Simulation summary

At the r2SCAN+rVV10 level, Ge substituting for Al (site 2 of 7) in Ni4Cu3Al7 [Amm2] (14.3% Ge) shows a mean density of states in a window of roughly ±0.4 eV centred on E_F of 0.273 states/eV per atom.
At the HISS level, a neutral ruthenium-on-nickel antisite (Ru_Ni) in Ru3NiAl4 [I4/mmm] (32-atom simulation cell) shows a mean density of states in a window of roughly ±0.4 eV centred on E_F of 0.356 states/eV per atom.
According to r2SCAN+rVV10, boron on the carbon site (B_C) in Ni3AuC [Pm-3m] (1 in every 7 substituted) has a ΔE_sub of -0.25 eV.
According to HSE12, the (001) surface plane of α-cristobalite BeF2 [P41212] (8.3 Å slab) has a computed bandgap energy of 9.65 eV.
According to PBEsol, Sr5Ca2 [C2/m] has an average volume per atom of 48.5 Å^3/atom.
At the PBEsol+DMFT level, Nb2NiSi2 [Immm] shows a max. long-lived d moment (PM state) of 0.034 μ_B and a max. instantaneous d moment of 1.723 μ_B.
At the v2-sregTM level, a neutral titanium-on-indium antisite (Ti_In) in Ti3InN2 [P63/mmc] (48-atom simulation cell) shows a mean density of states in a window of roughly ±0.4 eV centred on E_F of 0.549 states/eV per atom.
At the r2SCAN+D3(BJ) level, Pt2PdSe6 [P-31m] shows an average volume per atom of 20.3 Å^3/atom.
According to r2SCAN, the (11-20) surface plane of In3GaPAs3 [P3m1] (8.4 Å slab) has an electron affinity χ of 3.83 eV.
According to PBEsol, a neutral magnesium-on-zinc antisite (Mg_Zn) (14-fold site) in Mg5CuZn4 [P4/mmm] (40-atom simulation cell) has a mean density of states in a window of roughly ±0.4 eV centred on E_F of 0.289 states/eV per atom.
At the PBEsol level, sulfur on the oxygen site (S_O) (site 4 of 4) in SnAl4O7 [Pmn21] (1 in every 28 substituted) shows a ΔE_sub of 3.96 eV.
At the EAM (force field) level, CoPdNi2 [R3m] shows a bulk modulus K of 151 GPa.
According to SCAN0, mercury on the zinc site (Hg_Zn) in Zn3Si3WO12 [R3] (1 in every 6 substituted) has a computed largest gap near E_F of 5.681 eV and a computed ε(lowest unoccupied) − ε(highest occupied) of 5.681 eV.
According to r2SCAN, Bi substituting for Ti in Ruddlesden–Popper Sr3Ti2O7 [I4/mmm] (1 in 8) has a unit cell dimension a of 3.940 Å, a c-axis length of 20.65 Å, a mean dopant-site bond length (CN = 6) of 2.150 Å and a change in cell volume per atom of 3.482 %.
At the PBEsol level, Nb6AlGa [Pm-3] shows a mean density of states in a window of roughly ±0.4 eV centred on E_F of 1.254 states/eV per atom and a mixing energy relative to Nb3Al and Nb3Ga in the Pm-3n structure of -3.381 meV atom⁻¹.
At the HSE06 level, the (100) surface plane of SrPdZnGa2 [I-4m2] (4.4 Å slab) (remark: doubtful: it includes the strain energy of another functional's geometry) shows a surface energy of 0.86 J/m^2.
According to PBEsol, Cs2PdTeSe [Pmc21] has a polycrystalline transverse sound velocity of 1.073 km/s and a Debye temperature from elastic constants of 111.5 K.
At the r2SCAN+SOC level, lead on the aluminum site (Pb_Al) in Al2C [P63/mmc] (1 in every 36 substituted) shows a mean density of states in a window of roughly ±0.4 eV centred on E_F of 0.111 states/eV per atom.
According to r2SCAN, Cr4AlTe8 [F-43m] has a unit cell dimension a of 11.32 Å.
At the r2SCAN+D3(BJ) level, TiTe2 [R-3m] shows a unit cell dimension a of 3.755 Å, a c-axis length of 20.63 Å, a density of 5.995 g/cm³, a nearest-neighbor distance averaged over all atoms of 2.763 Å and an average interlayer distance d of 6.876 Å. Experiment gives TiTe2 (P-3m1) a density of 6.24 g/cm³.
According to r2SCAN+D3(BJ), a neutral platinum-site vacancy (V_Pt) (next to 3 S and 3 Se) in TaPt2SSe5 [P3m1] (36-atom simulation cell) has a mean density of states in a window of roughly ±0.4 eV centred on E_F of 0.439 states/eV per atom.
According to BEEF-vdW, a neutral tantalum-site vacancy (V_Ta) in TaRuCo2 [I4/mmm] (32 atoms per supercell, pure elements as reference) (remark: doubtful: it includes the strain energy of another functional's geometry) has a defect formation energy of 3.66 eV.
According to PBEsol, the (101) surface plane of Zr4RuRh [P4/mmm] (6.2 Å slab) has an electron work function of 2.99 eV.
At the RS-DDH level, Ba4Sr2N3H3 [C2/m] shows a computed bandgap energy of 2.82 eV.